compound	system	theory	remark	result
Te-doped 3C-SiC (F-43m) with 3.7% of the Si sites substituted (1.8×10²¹ cm⁻³)	neutral impurities periodically arranged on sites of -43m symmetry, undoped crystal's r2SCAN cell dimensions, no spin-orbit interaction	HSE06 on r2SCAN geometries	not checked against measurements; another form is close in energy, and other methods may prefer it	Fermi level above the conduction band edge (undoped host with as many electrons in jellium) 1.115 eV
Ta-doped InGaZnO4 (R3m, 25% of In sites substituted, 3.1×10²¹ cm⁻³)	crystal with separate Ga and Zn layers, neutral dopants in a periodic supercell, undoped r2SCAN lattice parameters, without SOC	TASK on r2SCAN geometries	not checked against measurements; dopant states pin the Fermi level, so the carrier count is an estimate	Fermi level above the conduction band edge (undoped host with as many electrons in rigid bands) 1.690 eV; density of states at the Fermi level (undoped host with as many electrons in rigid bands) 2.8e+21 per eV per cm³
heavily doped Si (Fd-3m) with Te substituting for 1.56% of the host atoms (7.7×10²⁰ cm⁻³)	neutral dopants on a regular lattice, r2SCAN cell of the dopant-free crystal, SOC off	LAK on r2SCAN geometries	not checked against measurements	Fermi level above the conduction band edge (undoped host with as many electrons in jellium) 0.341 eV
hexagonal SiC (4H, P6₃mc) containing 7.6×10²⁰ As atoms/cm³ in place of 1.56% of the C atoms	ordered neutral h-site dopants, 4 Si neighbors, undoped-host lattice (r2SCAN), site sym. 3m, w/o SOC	HSE06 on r2SCAN geometries	not checked against measurements; another form is close in energy, and other methods may prefer it	Fermi level above the conduction band edge (undoped host with as many electrons in jellium) 0.291 eV